DFT results

Compound, Space group, System, Theory, Electron-phonon coupling constant λ, Electrons' mean free path at 300 K [nm]
TiIrAuCu, Pmmm, on the lattice of TiIrRhCu, DFT-r2SCAN, 0.338, 5.944
EuGe2-type BaSi2, -, "-2.25% biaxial strain in the (11-20) plane, other dimensions held", DFT-PBEsol, 0.436, 7.697
Co1 Ni3 Si8, Pm-3m, "-2.25% uniaxial strain along [110], other dimensions held", DFT-PBEsol, 0.167, 27.31
Ca1 Ga1 Si1 Sr1, Amm2, -, DFT-r2SCAN, 0.211, 8.601
C1 N3 Ta3 Ti1, Pm, -, DFT-r2SCAN, 0.724, 3.253
NiB, Pnma, -, DFT-PBEsol, 0.300, 7.268
Hf2WPt, Fm-3m, -, DFT-r2SCAN, 0.113, 23.89
Mg1 Pd1 Pt1 Sn1, F-43m, on the lattice of MgPtPdAl, DFT-r2SCAN, 0.445, 14.67
Ir2 Ru1, Cmcm, on the lattice of RuCu2, DFT-r2SCAN, 0.430, 8.317
TiB3, C2/m, -, DFT-r2SCAN, 0.285, 14.94
Si1 Ti1 W1, Pmmn, -, DFT-PBEsol, 0.646, 3.281
C3 Ti2 Zr1, Immm, on the lattice of Ti2VC3, DFT-PBEsol, 0.157, 32.00
Al5 Ni2 Ru3, P2/m, -, DFT-r2SCAN, 0.099, 32.46
B19 CdAu, Pmma, on the lattice of ZrAu, DFT-PBEsol, 0.508, 11.52
Ru2 Ta1 Ti1, Fm-3m, -, DFT-r2SCAN, 0.727, 4.312
Cu3 La2 Ni1, Pmm2, -, DFT-r2SCAN, 0.643, 3.914